Calculated properties

Q: What does r2SCAN give for La on Hf's site next to interstitial H in monoclinic HfO2 (P21/c) (charge -2) (remark: such values missed their lab check, which had only other elements; the frozen core may make Hf's shifts 10 to 20% too large)?
A: The initial-state shift in Hf 4f core-electron binding energy (ΔCEBE) from its perfect-crystal value, for a single atom 2.7 Å from the defect center is -0.55 eV and the initial-state shift in Hf 4f core-electron binding energy (ΔCEBE) from its perfect-crystal value, for a single atom 3.0 Å from the defect center is -0.41 eV.

Task: estimate the r2SCAN result for N on O's site next to Si on Hf's site in HfSiO4 (I41/amd) (charge -1) (remark: such values missed their lab check, which had only other elements).
Answer: initial-state shift in Hf 4f core-electron binding energy (ΔCEBE) from its perfect-crystal value, for a single atom 2.5 Å from the defect center -0.54 eV